Relaxed structures from a DFT study of the ligand transfer F* + Si(CH3)4 → CH3* + SiF(CH3)3, which hands CH3 to the added Hf atom (originally bonded to 6 F) on HfF4(100) with one added HfF4 unit

They can include metastable forms and reference structures, such as a clean host or a free molecule. Learned potentials proposed many of the starting structures, and made any amorphous part.

A slab (C4F132H12Hf33Si), relaxed in r2SCAN+rVV10 with the first 54 atoms held:
182
Lattice="12.5099 0 0 -3.1301 12.1119 0 0 0 32.5" pbc="T T F"
F 6.862 3.337 6
F -0.847 4.198 6.009
F -0.958 9.393 6
F 3.844 10.254 6.009
F 12.185 1.041 6.611
F 3.534 3.062 6.595
F 4.365 7.097 6.611
F 8.224 9.118 6.595
F 9.27 5.714 6.898
F 1.45 11.769 6.898
F 7.005 0.626 7.086
F -0.815 6.682 7.086
F 9.272 3.13 7.294
F 1.452 9.186 7.294
Hf 7.364 2.529 7.61
Hf 10.753 4.718 7.566
Hf -0.456 8.585 7.61
Hf 2.933 10.774 7.566
F 1.586 2.205 8.095
F 6.276 8.261 8.095
F 4.196 5.037 8.199
F 8.885 11.093 8.199
F 5.468 2.561 8.308
F 10.158 8.617 8.308
F 11.482 2.902 8.389
F 3.661 8.958 8.389
Hf -0.117 1.059 8.47
Hf 3.429 3.119 8.461
Hf 4.573 7.115 8.47
Hf 8.118 9.175 8.461
F 7.421 4.031 8.985
F -0.319 5.206 9.028
F -0.399 10.087 8.985
F 4.371 11.262 9.028
F 1.973 4.347 9.243
F 6.662 10.404 9.243
F 10.512 0.708 9.254
F 3.602 1.217 9.28
F 8.157 1.512 9.276
F 6.129 6.044 9.302
F 2.691 6.764 9.254
F 8.292 7.274 9.28
F 0.337 7.568 9.277
F -1.691 12.1 9.302
F 9.638 5.04 9.384
F 1.818 11.096 9.384
F 0.243 1.979 10.409
F 4.248 3.604 10.396
Hf 7.881 5.522 10.368
Hf 1.084 5.927 10.354
F 4.932 8.034 10.41
F 8.938 9.661 10.396
Hf 0.06 11.578 10.368
Hf 5.774 11.983 10.354
F 7.176 0.331 11.427
F 6.289 4.592 11.42
F 2.77 5.389 11.433
F -0.667 6.381 11.402
F 0.852 9.93 11.401
F 5.282 10.254 11.447
F -1.522 10.653 11.414
F 7.443 11.441 11.423
F 4.667 0.391 11.497
F 2.288 0.932 11.51
F 9.453 1.52 11.514
F 8.68 3.909 11.453
F 0.609 4.203 11.473
F 9.347 6.428 11.526
F 6.974 6.97 11.52
F 1.631 7.555 11.525
F -0.021 0.387 12.286
Hf 0.912 2.269 12.334
Hf 4.387 4.419 12.318
F 4.694 6.433 12.337
Hf 5.608 8.327 12.332
F 7.474 9.128 12.347
Hf 9.071 10.481 12.3
F 2.794 3.075 12.389
F 5.196 2.572 12.735
F 3.616 8.597 12.734
F 9.861 8.625 12.726
F 11.437 2.583 12.768
F 2.576 10.797 12.954
Hf 5.971 0.7 13.126
F 7.562 2.051 13.148
Hf 9.421 2.867 13.123
F 10.336 4.76 13.138
Hf 10.656 6.778 13.132
F -0.26 8.146 13.11
Hf 1.62 8.944 13.084
F -0.136 5.767 13.827
F 8.037 4.232 13.93
F 5.654 4.765 13.947
F 5.596 9.678 13.926
F 0.325 10.33 13.869
F -2.141 10.828 13.896
F 4.055 0.542 13.958
F 9.736 0.94 13.998
F 1.548 1.162 13.984
F 0.968 3.575 14.001
F 3.157 4.908 14.026
F 8.706 6.606 14.017
F 6.285 7.276 14.038
F 7.878 10.926 13.97
F 4.449 11.823 14.015
F 1.914 7.121 14.081
F -1.71 7.444 15.049
F 2.448 9.417 15.021
Hf -0.663 11.718 15.041
F 6.098 1.404 15.098
F 10.03 3.155 15.06
Hf 1.403 5.299 15.069
Hf 7.151 5.685 15.084
Hf 6.157 11.304 15.099
F -0.963 9.819 15.89
F 2.842 1.339 16.103
F -0.258 4.375 16.062
F 0.427 6.725 16.146
F 6.984 9.681 16.065
F 8.414 0.758 16.223
F 6.706 3.845 16.155
F 8.807 5.131 16.19
F 5.395 6.017 16.183
F 4.523 10.447 16.192
F 1.071 11.322 16.173
F -2.254 11.938 16.327
F 2.185 3.876 16.41
F 2.804 6.287 16.37
F 7.542 7.226 16.434
F 7.605 12.051 16.382
Hf 2.588 10.2 16.935
Hf 6.958 1.98 16.995
Hf 10.435 4.092 16.975
F 1.093 8.831 17.024
F 11.302 2.204 17.064
Hf -0.914 8.049 17.068
F 4.921 2.333 17.191
F 10.727 6.108 17.205
F 9.617 8.477 17.238
F 6.277 0.018 17.381
F 8.754 2.933 17.389
F 3.614 8.505 17.558
Hf 3.014 2.578 17.818
Hf 4.183 6.527 17.824
Hf 12.095 0.474 17.896
F 1.046 2.004 17.907
Hf 7.586 8.739 17.908
F 4.056 4.524 17.997
F 8.578 10.559 18.151
F 5.948 7.25 18.372
F -0.868 9.756 18.371
F 3.364 0.658 18.497
F 6.12 9.792 18.544
F -0.298 7.344 18.726
F 1.722 10.524 18.741
F 10.731 4.066 18.829
F 6.839 2.112 18.865
F -2.019 11.975 19.144
F 10.965 0.825 19.347
F 3.339 6.616 19.499
F 8.27 7.991 19.498
F 2.776 3 19.634
Hf -0.175 11.112 19.789
H 0.289 8.81 20.177
H 0.532 5.674 20.386
H 1.971 8.73 20.731
F 0.953 12.095 20.942
H 10.541 7.383 21.141
C 0.94 8.856 21.061
F -1.35 10.606 21.172
H 1.956 5.683 21.436
C 0.87 5.786 21.418
H 0.862 9.766 21.662
H 0.446 4.96 21.996
Si 0.3 7.411 22.135
C -1.562 7.492 22.149
H -1.926 8.439 22.552
H 10.536 6.684 22.758
H 2.093 7.658 23.839
C 1.001 7.648 23.851
H 0.662 8.586 24.296
H 0.687 6.836 24.511

A slab (C4F132H12Hf33Si), relaxed in r2SCAN+rVV10 with the first 54 atoms held:
182
Lattice="12.5099 0 0 -3.1301 12.1119 0 0 0 32.5" pbc="T T F"
F 6.862 3.337 6
F -0.847 4.198 6.009
F -0.958 9.393 6
F 3.844 10.254 6.009
F 12.185 1.041 6.611
F 3.534 3.062 6.595
F 4.365 7.097 6.611
F 8.224 9.118 6.595
F 9.27 5.714 6.898
F 1.45 11.769 6.898
F 7.005 0.626 7.086
F -0.815 6.682 7.086
F 9.272 3.13 7.294
F 1.452 9.186 7.294
Hf 7.364 2.529 7.61
Hf 10.753 4.718 7.566
Hf -0.456 8.585 7.61
Hf 2.933 10.774 7.566
F 1.586 2.205 8.095
F 6.276 8.261 8.095
F 4.196 5.037 8.199
F 8.885 11.093 8.199
F 5.468 2.561 8.308
F 10.158 8.617 8.308
F 11.482 2.902 8.389
F 3.661 8.958 8.389
Hf -0.117 1.059 8.47
Hf 3.429 3.119 8.461
Hf 4.573 7.115 8.47
Hf 8.118 9.175 8.461
F 7.421 4.031 8.985
F -0.319 5.206 9.028
F -0.399 10.087 8.985
F 4.371 11.262 9.028
F 1.973 4.347 9.243
F 6.662 10.404 9.243
F 10.512 0.708 9.254
F 3.602 1.217 9.28
F 8.157 1.512 9.276
F 6.129 6.044 9.302
F 2.691 6.764 9.254
F 8.292 7.274 9.28
F 0.337 7.568 9.277
F -1.691 12.1 9.302
F 9.638 5.04 9.384
F 1.818 11.096 9.384
F 0.243 1.979 10.409
F 4.248 3.604 10.396
Hf 7.881 5.522 10.368
Hf 1.084 5.927 10.354
F 4.932 8.034 10.41
F 8.938 9.661 10.396
Hf 0.06 11.578 10.368
Hf 5.774 11.983 10.354
F 7.173 0.334 11.419
F 6.29 4.59 11.42
F 2.768 5.385 11.432
F -0.666 6.397 11.398
F 0.862 9.91 11.37
F -1.518 10.652 11.421
F 7.441 11.437 11.421
F 4.659 0.385 11.507
F 2.286 0.936 11.507
F 9.456 1.516 11.522
F 8.683 3.913 11.46
F 0.604 4.205 11.472
F 9.352 6.432 11.516
F 6.975 6.97 11.522
F 1.625 7.547 11.539
F 5.279 10.254 11.45
F -0.025 0.389 12.273
Hf 0.912 2.271 12.333
Hf 4.388 4.418 12.319
F 4.694 6.43 12.33
Hf 5.606 8.325 12.335
F 7.473 9.126 12.35
Hf 9.068 10.483 12.299
F 2.796 3.075 12.394
F 5.202 2.57 12.73
F 3.613 8.59 12.743
F 9.861 8.629 12.739
F 11.439 2.581 12.775
F 2.597 10.795 12.931
Hf 5.979 0.7 13.123
F 7.565 2.049 13.139
Hf 9.424 2.867 13.132
F 10.34 4.76 13.142
Hf 10.654 6.774 13.124
F -0.266 8.16 13.148
Hf 1.614 8.955 13.074
F -0.115 5.772 13.8
F 0.323 10.405 13.766
F 8.04 4.22 13.943
F 5.655 4.76 13.949
F 5.595 9.676 13.932
F -2.171 10.849 13.905
F 4.084 0.566 13.985
F 9.73 0.948 14.021
F 1.544 1.151 13.973
F 0.973 3.573 14.004
F 3.153 4.92 14.026
F 8.678 6.601 13.983
F 6.265 7.273 14.043
F 7.863 10.932 13.962
F 4.459 11.822 14.015
F 1.913 7.147 14.102
F 2.42 9.459 15.016
Hf -0.657 11.714 15.025
F 6.134 1.396 15.103
F 10.034 3.158 15.069
Hf 1.398 5.31 15.068
Hf 7.155 5.685 15.084
F -1.744 7.349 15.056
Hf 6.158 11.301 15.105
F -0.917 9.728 15.716
F -0.279 4.39 16.042
F 2.828 1.371 16.054
F 6.983 9.69 16.069
F 6.725 3.843 16.161
F 8.828 5.154 16.189
F 5.402 6.001 16.192
F 0.418 6.721 16.162
F 4.501 10.43 16.188
F 1.041 11.305 16.189
F 8.419 0.716 16.269
F 2.148 3.89 16.421
F 2.803 6.299 16.375
F 7.538 7.231 16.419
F -2.18 11.877 16.401
F 7.645 12.055 16.371
Hf 2.576 10.187 16.942
Hf 6.965 1.972 16.997
Hf 10.437 4.102 16.987
Hf -0.932 8.074 17.035
F 1.105 8.816 17.018
F 11.33 2.21 17.077
F 4.929 2.331 17.153
F 9.598 8.504 17.172
F 10.754 6.11 17.283
F 8.757 2.922 17.369
F 3.115 12.11 17.407
F 3.602 8.506 17.586
Hf 3.029 2.578 17.787
Hf 4.19 6.526 17.825
Hf 12.103 0.472 17.908
F 1.067 1.975 17.947
Hf 7.59 8.739 17.906
F 4.044 4.517 17.97
F -0.903 9.919 18.117
F 8.597 10.564 18.169
F 3.354 0.629 18.377
F 5.956 7.275 18.351
F 6.141 9.814 18.547
F 10.669 4.03 18.845
F -0.372 7.561 18.768
F 1.658 10.473 18.79
F 6.829 2.107 18.864
F 10.957 0.82 19.343
F -2.051 11.983 19.298
F 3.421 6.569 19.529
F 8.3 7.971 19.469
F 2.943 2.871 19.638
H 0.61 5.444 19.603
Hf -0.206 11.101 19.671
H 1.22 8.269 20.481
C 0.783 5.084 20.622
H 1.832 4.801 20.721
H 0.175 4.188 20.766
H -1.802 7.118 20.781
F -1.022 9.931 20.889
F 0.738 12.081 20.974
C 1.342 7.963 21.524
H 2.405 7.778 21.693
C -1.507 6.77 21.771
Si 0.325 6.416 21.865
H 10.431 5.864 21.991
H 1.031 8.786 22.172
H -1.802 7.535 22.492
C 0.743 5.815 23.589
H 1.81 5.604 23.693
H 0.198 4.901 23.836
H 0.481 6.567 24.337
